First-principles data

antipolar o-Hf<sub>0.5</sub>Zr<sub>0.5</sub>O<sub>2</sub> (100) film (Pbca, freestanding, 6 cation layers thick), Miller indices referred to a 10.0 × 5.2 × 5.1 Å cell, alternating Hf and Zr planes, 1 O replaced by NH per 27 Å² cell on each surface | r²SCAN+rVV10 (remark: not checked against measurements) | average metal–NH bond length of surface μ_2-NH: 2.15 Å | average Bader charge of surface NH bonded to 2 cations: -1.17 e | ⟨M–O⟩ bond length of 2-coordinated surface O atoms: 2.03 Å | mean QTAIM charge of surface O with 2 nearest-neighbour cations: -1.28 e | ⟨M–O⟩ bond length of 3-coordinated surface O atoms: 2.10 Å | mean QTAIM charge of surface O with 3 nearest-neighbour cations: -1.33 e
isolated slab of 6 cation layers cleaved from bulk rutile TiO<sub>2</sub> (P42/mnm) along the (100) plane, 2×2 cell of area 54 Å², 3 O on each side replaced one-for-one with NH | r²SCAN+rVV10 (remark: not checked against measurements; sensitive to the arrangement of H) | avg. bond length of NH bound to 2 cations (higher-E<sub>vac</sub> face): 1.93 Å | avg. Bader charge of 2-fold cation-coordinated NH on the slab face with higher E<sub>vac</sub>: -0.99 e | avg. bond length of NH<sub>2</sub> bound to 2 cations (higher-E<sub>vac</sub> face): 2.11 Å | avg. Bader charge of 2-fold cation-coordinated NH<sub>2</sub> on the slab face with higher E<sub>vac</sub>: -0.55 e | mean M–(μ_2-O) bond distance on the face with the higher vacuum energy level: 1.85 Å | mean atoms-in-molecules (AIM) charge per O atom bonded to 2 cations at the face whose vacuum level lies higher: -1.09 e